First-principles data

indium monophosphide (space group F-43m), ordered Sb-for-P substitution (1 per 8 P sites), In8P7Sb (F-43m), uncharged cell, stretched in the [111] direction with all other strains free to relax
functional: r²SCAN
elastic strain energy per atom under a tensile strain of 1%: 0.9 meV atom⁻¹
elastic strain energy per atom under a tensile strain of 2.5%: 5.4 meV atom⁻¹
elastic strain energy per atom under a tensile strain of 5%: 21.2 meV atom⁻¹
elastic strain energy per atom under a tensile strain of 7.5%: 46.5 meV atom⁻¹
elastic strain energy per atom under a tensile strain of 10%: 80.0 meV atom⁻¹
elastic strain energy per atom under a tensile strain of 12.5%: 119.9 meV atom⁻¹

cubic trimolybdenum silicide (space group Pm-3n), structure type Cr3Si, shear plane (001), shear direction [010], other σij = 0
functional: r²SCAN
remark: past the first instability in r2SCAN
strain energy at 31.5% shear strain: 429.0 meV atom⁻¹
strain energy at 35% shear strain: 502.6 meV atom⁻¹
strain energy at 38.5% shear strain: 575.4 meV atom⁻¹
strain energy at 42% shear strain: 643.1 meV atom⁻¹